Simulation summary

We ran PBE on Cu₂H₂OS (Pm) (-0.8% [010] uniaxial strain) and found that its lattice constant a is 4.295 Å, its lattice constant b is 3.730 Å, its density is 4.133 g/cm³, its mean distance to the nearest neighbour is 1.485 Å, its shortest distance from Cu to its first shell of neighbours is 2.001 Å and its longest distance from Cu to its first shell of neighbours is 2.602 Å. When PbHfLaNaO₆ (F4̄3m) is calculated with LAK (remark: doubtful), the mean electron effective mass is 0.75 m_e. We ran Stillinger-Weber (force field) on 2H-zinc(II) sulfide (biaxially strained by -1% in the (0001) plane) and found that its lowest optical phonon at the zone centre (negative if imaginary) is 84.44 cm⁻¹. When HfGeSi₂O₈ (I4̄m2) is calculated with SevenNet-0 (machine-learned potential), the lowest optical phonon at the zone centre (negative if imaginary) is -117.9 cm⁻¹. When LuDyFe4 (F-43m) (-1.2% biaxial strain in the (001) plane) is calculated with SCAN, the density of states within about 0.2 eV of the Fermi level is 1.687 states/eV per atom, the spin polarisation near the Fermi level is 21.29 % and the largest spin moment on one atom is 5.219 μB. When GaInTe₂ (I222) (at a pressure of 2 GPa) is calculated with r2SCAN, the longest distance from Ga to its first shell of neighbours is 3.546 Å and the change in volume is -6.873 %. We ran WC on NiLaSi (I4₁md) (biaxially strained by -1.5% in the (001) plane) and found that its volume is 19.4 Å³/atom. When SnSi5 (P3m1) (+1% biaxial strain in the (0001) plane, other dimensions held) is calculated with mBJ, the calculated smallest direct gap is 0.797 eV.